{"formula": "LaCO", "sg": "No. 12", "case": "(010) surface, 4.0 Å slab", "xc": "DFT (PBEsol)", "⟨dNN⟩ [Å]": 1.899, "film thickness (nucleus to nucleus) [Å]": 1.993, "shortest interatomic contact [Å]": 1.263}
{"formula": "PtPd5", "sg": "C2/m", "case": "(010) surface, 16.5 Å film", "xc": "DFT (r2SCAN)", "⟨dNN⟩ [Å]": 2.714, "film thickness (nucleus to nucleus) [Å]": 15.04, "shortest interatomic contact [Å]": 2.676}
{"formula": "NbWMo₂", "sg": "No. 71", "case": "(100) surface, 11.1 Å slab", "xc": "DFT (r2SCAN)", "⟨dNN⟩ [Å]": 2.638, "film thickness (nucleus to nucleus) [Å]": 9.712, "shortest interatomic contact [Å]": 2.457}
{"formula": "RuCoNiAl", "case": "(100) film, thickness ≈ 7 Å, Ti substituted for the outermost Al", "xc": "DFT (PBEsol)", "⟨dNN⟩ [Å]": 2.453, "vertical height h between the lowest and highest atoms [Å]": 5.525, "distance from a substituted site to the nearest host atom in the film [Å]": 2.456}
{"formula": "CaRhSiN", "sg": "P4/nmm", "case": "(100) surface, 5.8 Å film", "xc": "DFT (r2SCAN)", "⟨dNN⟩ [Å]": 2.003, "film thickness (nucleus to nucleus) [Å]": 4.009, "shortest interatomic contact [Å]": 1.655}
{"formula": "Cu₂GeSe₃", "sg": "No. 36", "case": "(010) surface, 10.1 Å slab", "xc": "hybrid DFT (HSE06)", "⟨dNN⟩ [Å]": 2.356, "film thickness (nucleus to nucleus) [Å]": 8.345, "shortest interatomic contact [Å]": 2.258}
{"formula": "LaPdIn4", "sg": "Cmcm", "case": "(110) surface, 4.4 Å film", "xc": "DFT (r2SCAN)", "⟨dNN⟩ [Å]": 2.748, "film thickness (nucleus to nucleus) [Å]": 3.116, "shortest interatomic contact [Å]": 2.673}
{"formula": "Mg₄Ir₂GeSi", "sg": "No. 187", "case": "(112̄0) surface, 4.2 Å slab", "xc": "DFT (r2SCAN)", "⟨dNN⟩ [Å]": 2.549, "film thickness (nucleus to nucleus) [Å]": 2.518, "shortest interatomic contact [Å]": 2.252}
{"formula": "AgCu₉", "sg": "No. 123", "case": "(101) surface, 10.2 Å slab", "xc": "DFT (r2SCAN)", "⟨dNN⟩ [Å]": 2.481, "film thickness (nucleus to nucleus) [Å]": 9.391, "shortest interatomic contact [Å]": 2.426}
{"formula": "CV2", "sg": "Pbcn", "case": "(110) surface, 3.5 Å film", "xc": "DFT (r2SCAN)", "⟨dNN⟩ [Å]": 1.985, "film thickness (nucleus to nucleus) [Å]": 2.064, "shortest interatomic contact [Å]": 1.978}
{"formula": "IrPtGe₄", "case": "(110) film, thickness ≈ 8 Å, Co substituted for the outermost Ir", "xc": "DFT (PBEsol)", "⟨dNN⟩ [Å]": 2.434, "vertical height h between the lowest and highest atoms [Å]": 6.317, "distance from a substituted site to the nearest host atom in the film [Å]": 2.328}
{"formula": "SrIrIn₂", "sg": "No. 63", "case": "(001) surface, 12.1 Å slab", "xc": "DFT (r2SCAN)", "⟨dNN⟩ [Å]": 2.819, "film thickness (nucleus to nucleus) [Å]": 11.00, "shortest interatomic contact [Å]": 2.690}
{"formula": "AuF₂", "sg": "No. 64", "case": "sheet, 1-layer-thick film", "xc": "r2SCAN+D3(BJ)", "⟨dNN⟩ [Å]": 2.090, "vertical height h between the lowest and highest atoms [Å]": 2.004, "lattice parameter along the a axis [Å]": 3.630, "length of lattice vector b [Å]": 6.374}
{"formula": "IrF₃", "sg": "No. 167", "case": "(101̄0) surface, 7.1 Å slab", "xc": "DFT (r2SCAN)", "⟨dNN⟩ [Å]": 1.959, "film thickness (nucleus to nucleus) [Å]": 7.079, "shortest interatomic contact [Å]": 1.869}
{"formula": "PdNi3B2", "sg": "Fmm2", "case": "(110) surface, 5.6 Å film", "xc": "DFT (r2SCAN)", "⟨dNN⟩ [Å]": 2.043, "film thickness (nucleus to nucleus) [Å]": 4.584, "shortest interatomic contact [Å]": 1.964}
{"formula": "Hf2TlC", "sg": "P63/mmc", "case": "(10-10) surface, 5.7 Å film", "xc": "DFT (r2SCAN)", "⟨dNN⟩ [Å]": 2.455, "film thickness (nucleus to nucleus) [Å]": 7.293, "shortest interatomic contact [Å]": 2.194}